Computed values

With PBEsol on HSE06 geometries, we obtain for Ge on Al's site next to O on N's site in wurtzite AlN (space group P63mc) (charge -1, spin 1/2, about C1 symmetry, nucleus: Al with 1 O at 1.84 Å and 3 N at 1.90 to 1.96 Å, 2.77 Å from the atom with the most spin) (remark: this charge is never the stable one; the isotropic part lacks core polarization) a ²⁷Al isotropic hyperfine coupling constant of 68.5 MHz and a b(²⁷Al) = (A∥ − A_iso)/2 of 9.96 MHz.
Calculations on a C dopant on an Al site neighboring a C dopant on an O site in alpha-Al₂O₃ (space group R3̄c) (charge 0, spin 1/2, about C1 symmetry, nucleus: Al with 5 O at 1.84 to 2.00 Å and 1 C at 2.06 Å, 2.06 Å from the atom with the most spin) with HSE06 (remark: the isotropic part lacks core polarization) yield a ²⁷Al isotropic hyperfine coupling constant of 58.0 MHz and a b(²⁷Al) = (A∥ − A_iso)/2 of 8.78 MHz.